First-principles data

With optB88-vdW, we obtain for the (11-20) surface of IrNi3 (space group R-3m) (6.5 Å film) a net spin moment of 0.55 μ_B/atom.
With DFT (PBE), we obtain for P incorporated on the As sublattice in lithium hexafluoroarsenate(V) (space group R3̄) (1 in 4) a cell parameter a of 5.174 angstrom, a lattice parameter c of 13.18 angstrom, an average distance from the impurity site to the 6 nearest atoms of 1.635 angstrom and a relative variation of the volume per atom of -1.808 %.
Calculations on Br2 Cu1 H4 O4 Pb2 (space group P4mm) with SevenNet-0 (machine-learned potential) yield a C44 of 4.87 GPa, a highest zone-center phonon frequency of the computed cell of 3453 1/cm, a Poisson's ratio (Voigt–Reuss–Hill average) of 0.337, an aggregate compressional wave velocity VP of 2.716 km s⁻¹, a speed of sound (shear waves, polycrystal) of 1.346 km s⁻¹ and a Debye temperature derived from elastic moduli of 176.9 K.
Calculations on the (112̄0) surface of B1 Ga1 P2 (space group R3m) (5.2 Å film) with optB88-vdW (remark: doubtful: it includes the strain energy of another functional's geometry) yield an E_surf of 1.06 J m⁻².
Calculations on the (11-20) surface of Ga4AlP5 (space group R3m) (7.7 Å film) with DFT (PBEsol) yield an electron affinity χ of 4.30 eV.
Calculations on a neutral Hf vacancy (next to 2 C and 4 N) in C1 Hf4 N3 (space group I4/mmm) (32-atom cell, from the pure elements) with PET-OMat-S (machine-learned potential) yield a formation enthalpy of 3.56 eV.
Calculations on Mo1 S4 V1 (space group P6̄m2) with DFT-LDA yield a DOS within ~0.4 eV of EF of 0.360 states/eV per atom, a spin polarization ratio near the Fermi energy of -10.65 % and a maximum local spin moment of 0.547 Bohr magnetons.
Calculations on Mo2CuNiAl8 (space group P4/mmm) with DFT (PBEsol) yield a cell parameter a of 6.104 angstrom and a lattice parameter c of 5.519 angstrom.